Computed values

formula  space group  case  method  remark  result
a free-standing (010) film of 5 cation layers cut from polar orthorhombic (Pca21) ZrO2  -  polar axis c, bare  one-shot HSE06 on r2SCAN+rVV10 orbitals and geometries  not checked against measurements; it may have no barrier to the lower form; only metastable  surface energy per unit area (mean of both faces) 1.82 J/m^2; energy with respect to the bulk monoclinic (P21/c) phase 671.0 meV per cation
cyclo[C(CH<sub>2</sub>CH<sub>3</sub>)(SiI<sub>3</sub>)CHCHCHCH] on Ru/Si-terminated CsCl-type RuSi(110)  -  -  r2SCAN+rVV10//rev-vdW-DF2  the same calculation in rev-vdW-DF2 missed its lab check on binding energies  harmonic-oscillator adsorption free energy at 10 Pa, 200 °C -0.08 eV; harmonic-oscillator adsorption free energy at 10 Pa, 300 °C 0.21 eV; harmonic-oscillator adsorption free energy at 10 Pa, 400 °C 0.50 eV
low-density non-crystalline InGaZnO<sub>4</sub> (mass density 5.53 g/cm³)  -  Zn atom (bonded to 4 O at 1.89 to 2.04 Å), pristine structure from quench run 6  r²SCAN  such values missed their lab check; a learned potential made the glass  ⁶⁷Zn NMR quadrupolar coupling parameter C_Q -29.0 MHz; η (EFG) 0.52
aqueous conversion of [Y(NH3)(H2O)7]³⁺ (square antiprismatic, singlet) to [Y(NH3)(H2O)8]³⁺ (capped square antiprismatic, singlet)  -  any H2O consumed or released counted as liquid water  ωB97M-V/SMD//B3LYP-D4 with 12 explicit outer waters and a learned potential's vibrations  not checked against measurements; unsure by about 10 kJ/mol  change in standard Gibbs free energy at 25 °C 15.0 kJ/mol
an extra Mg atom in porous organosilicate glass (SiCOH) with two methyl groups to three Si  -  mean over cells' lowest sites  DD-PBE0 on r2SCAN geometries  not checked against measurements; the glass is a bond-switching model  ε(2+/0) − E<sub>v</sub> 6.11 eV
otherwise hydrogen-terminated Si(110) surface  -  band of the antisymmetric Si-H stretch of SiH2 bonded to Cl and Si (one mode per cell) at the reacting site after the step SiH2Cl2(g) → SiH2Cl* + Cl* (at two bonded surface atoms (bare Si and bare Si)), cell area 1.3 nm²  rev-vdW-DF2  not checked against measurements; the product may have lower forms  I<sub>IR</sub> per cell (E ⊥ surface) 1.1 km/mol
(001) slab of Hf<sub>0.5</sub>Zr<sub>0.5</sub>O<sub>2</sub> in the polar orthorhombic Pca2_1 phase between the LaO faces of shorted LaNiO<sub>3</sub>(001) electrodes  -  8 cation planes thick, ordered alloy, cubic perovskite LaNiO3 strained to fit the film, abrupt single-domain model, polarization counted from cubic fluorite  spin-polarized r2SCAN+rVV10 on geometries relaxed without spin  the same calculation in HSE06 missed its lab check; the electrode is strained by up to 6.2%; an electrode reconstructed  Schottky barrier for electrons Φ<sub>Bn</sub> (P away from the contact) 2.97 eV; conduction-band offset from the electrode Fermi level (P toward the interface) 2.66 eV; Φ<sub>p</sub> (P pointing away from the interface) 1.60 eV; hole SBH at the interface on the head side of the polarization vector 1.91 eV
gas-phase reaction SiH2(NHtBu)2 + HF → SiH2F(NHtBu) + tBuNH2  -  -  ωB97M(2)//PBE0-D3(BJ)  not checked against measurements; the barrier from the reactants' complex may be much higher  apparent enthalpy barrier of the single step at 298 K, relative to infinitely separated reactants 5.4 kJ/mol
V_O in a-In-Ga-Zn-O (In:Ga:Zn = 2:1:1)  -  number of atoms: 171, sample index: 8, Fermi level: CBM, reference: ½O<sub>2</sub>  HSE06  a learned potential made the glass; not checked against measurements  ΔE<sub>f</sub> of the most stable configuration among the sites, q = +2 1.67 eV; ΔE<sub>f</sub> of the most stable configuration among the sites, q = 0 2.34 eV
α-cristobalite SiO2(101) with 4.9 single silanols per nm²  -  C atom (in a molecule with no bond to the surface; bonded to 3 H and C; one of 3 alike) of intact adsorbed (2,4-dimethylpentadienyl)(ethylcyclopentadienyl)ruthenium, coverage 0.61 per nm²  HSE06 ΔSCF on r2SCAN+rVV10 geometries  not checked against measurements  core-level C 1s binding-energy shift (relative to C bonded to 3 H and C in gaseous Ru(EtCp)(dmpd), 1.50 Å from its heavy neighbour) -0.05 eV
a-In–Ga–Zn–O with cation ratio In:Ga:Zn = 1:3:6  -  O atom (neighbours Ga at 1.82 Å (which has 4 O), Ga at 1.83 Å (4 O), Zn at 2.17 Å (5 O); 2.45 Å from the defect) at interstitial H (charge -1; as H on metal; nearest metals Ga at 1.6 Å, Zn at 1.9 Å, Zn at 2.6 Å, Ga at 2.7 Å and Ga at 3.1 Å)  r2SCAN ΔSCF  not checked against measurements; a learned potential made the glass; usually not the lowest form at this charge; without the cell's charged background, about 0.2 eV higher per unit of positive charge  ΔE<sub>B</sub>(O 1s) with respect to the pristine-film O average -0.34 eV
amorphous In-Ga oxide (In:Ga = 1:5)  -  H atom (neighbours Ga at 1.75 Å (which has 3 O); nearest O at 2.58 and 2.80 Å; H at 0.936 Å) at an O vacancy holding two H (charge +1; as H2; the missing O was bonded to 1 In and 2 Ga; nearest metals Ga at 1.9 Å, Ga at 2.2 Å, In at 2.4 Å, Ga at 3.3 Å and Ga at 3.6 Å)  HSE06 on r2SCAN geometries  a learned potential made the glass; this form is never the stable one in HSE06  l = 0 component of the spin population in the atom's PAW augmentation sphere 0.047 electrons
isolated system of one neutral aluminum atom and one neutral manganese atom  -  ΔE = E<sub>pair</sub> − ΣE_atom, lowest electronic state identified  scalar-relativistic r2SCAN  not checked against measurements  two-body interaction energy at 0.15 Å separation 11077.6 eV; two-body interaction energy at 0.2 Å separation 6324.6 eV; two-body interaction energy at 0.25 Å separation 4014.4 eV; two-body interaction energy at 0.3 Å separation 2703.3 eV; two-body interaction energy at 0.35 Å separation 1825.7 eV; two-body interaction energy at 0.4 Å separation 1267.8 eV
non-crystalline Ga-Zn oxide of metal composition Ga:Zn = 2:1  -  O atom (bonded to 2 Ga and 1 Zn; 2.70 Å from the defect) at an O vacancy holding two H (charge +2; as one H on metal and a hydroxyl; the missing O was bonded to 3 Ga; nearest metals Ga at 1.6 Å, Ga at 2.0 Å, Ga at 2.7 Å, Ga at 3.4 Å and Ga at 3.4 Å)  LAK on r2SCAN geometries  such values missed their lab check; a learned potential made the glass; includes a lasting rearrangement of the glass  ¹⁷O quadrupole coupling constant (C_Q) 4.89 MHz
amorphous Si<sub>3</sub>N<sub>4</sub> with surface densities of 4.3 NH<sub>2</sub> and 4.3 NH per nm²  -  reaction Mo(CO)6 → Mo(CO)5* + CO at a full inhibitor layer of 1,2,4-triazole (bound by triazole + NH2* → C2H2N3* + NH3; 3.4 per nm²), less one molecule per cell,, 1.16 nm² surface unit cell, gas-phase pressure of 10 Pa  transition-state theory on HSE06-D3(BJ)//r2SCAN+rVV10  not checked against measurements; its edge-sharing tetrahedra may be unusually reactive; one patch of a glass that a learned potential made; the slab has a lower form; with estimated vibrations  log10 k<sub>fwd</sub> (k<sub>fwd</sub> in s⁻¹, adsorbed reactant) at 250 °C -3.2
3C-silicon carbide  F-43m, #216  Pb incorporated on the Si sublattice (Pb<sub>Si</sub>), uncharged  r²SCAN  -  Pb displacement from the ideal lattice site 0.00 Å
Al<sub>2</sub>O<sub>3</sub> (amorphous, 7.2 surface OH per nm²)  -  surface O atom (bonded to H and Al, and to Si of the adsorbate; 0.1 Å below the adsorbate-free surface's top heavy atom) beside intact adsorbed SiHCl3, surface concentration Γ = 0.90 nm⁻²  HSE06 ΔSCF on r2SCAN+rVV10 geometries  its lab check passed, but had no case like this; one small patch, and a learned potential made the glass; the surface is metastable, as it has a lower form; at best metastable, as a reacted form is lower; a bond of the surface opens  O 1s XPS peak position on a binding-energy scale zeroed at the adsorbate-free surface's vacuum level and calibrated with one measured line 538.26 eV; ΔE<sub>B</sub>(O 1s) relative to the substrate line 2.27 eV
thermal ALD of CoSi<sub>2</sub> on Si-terminated CoSi<sub>2</sub>(111) using Co<sub>2</sub>(CO)<sub>8</sub>, SiCl<sub>4</sub> and H<sub>2</sub> in sequence  -  doses: 10 Pa for 2 s then 100 Pa for 10 s then 100 Pa for 10 s, with 5 s purges  a mean-field microkinetic model on RPBE//rev-vdW-DF2 (worse than guessing on published processes)  this model missed its lab check; growth from the precursor alone may be false; the model has no sink for the precursor's carbon, so any that stays limits growth; no growth of CoSi2, with solid SiC favoured; that may be false, as this functional puts deposition too far uphill  net Co GPC at 100 °C 0.00 atoms/nm²; net Si GPC at 100 °C 0.00 atoms/nm²
gaseous CoS  -  name: cobalt monosulfide  B2GP-PLYP-D3(BJ)//ωB97X-D3(BJ)  not checked against measurements  vertical ionization energy 7.84 eV; adiabatic ionization energy 7.84 eV; electron affinity at the fixed neutral geometry 1.66 eV
monoclinic HfO2  P21/c  Hg on Hf's site, net spin 1 μB at charge -3 and 0 μB at charge -4, in a metastable form at charge -3  DD-r2SCAN  one charge is never the lowest (negative U); it has rearranged away from the named sites; such values missed their lab check  energy released on relaxing charge state -3 from the equilibrium geometry of charge state -4 to its own 1.39 eV; S<sub>HR</sub> in charge state -3, from the geometry of charge state -4 83; effective vibrational quantum ħΩ at charge -3 along the generalized coordinate Q between charge states -3 and -4 14 meV; energy released on relaxing charge state -4 from the equilibrium geometry of charge state -3 to its own 1.64 eV; S<sub>HR</sub> in charge state -4, from the geometry of charge state -3 78; effective vibrational quantum ħΩ at charge -4 along the generalized coordinate Q between charge states -3 and -4 18 meV
gas-phase reaction Pt(CH3)3Cp → Pt(CH3)2Cp + CH3  -  -  CCSD(T)//PBE0-D3(BJ)  not checked against measurements  heat of reaction, ΔH, at 298 K 225.7 kJ/mol
surface reaction Al(N(CH<sub>3</sub>)<sub>2</sub>)3(ads) + RhF<sub>6</sub>(ads) → Al(N(CH<sub>3</sub>)<sub>2</sub>)3F(ads) + RhF<sub>5</sub>(ads) on Al/Rh-terminated RhAl(110)  -  -  r2SCAN+rVV10//rev-vdW-DF2  the same calculation in rev-vdW-DF2 missed its lab check; the path may rise further; a lower minimum lies just before the saddle; only an estimate, as no saddle converged; further bonds break past the saddle; the top lies below the separated reactants or products  activation barrier from reactants adsorbed at infinite separation -1.41 eV
gaseous Ti(C5Me5)(OMe)  -  name: methoxo(pentamethylcyclopentadienyl)titanium  B2GP-PLYP-D3(BJ)//ωB97X-D3(BJ)  not checked against measurements; an electronic state is unsure  electron affinity at the fixed neutral geometry -0.12 eV
a-In–Ga–Zn–O with cation ratio In:Ga:Zn = 10:1:1  -  In atom (with a share of the trapped electrons; neighbours O at 2.10, 2.11, 2.16 and 2.29 Å; nearest metal In at 3.20 Å; 2.28 Å from the defect) at an O vacancy (charge 0; the missing O was bonded to 3 In; nearest metals In at 1.8 Å, In at 2.3 Å, In at 2.3 Å, In at 3.1 Å and In at 3.6 Å)  HSE06 ΔSCF on r2SCAN geometries  not checked against measurements; a learned potential made the glass; it may ionize in a larger cell  ΔE<sub>B</sub>(In 3d) with respect to the pristine-film In average -0.37 eV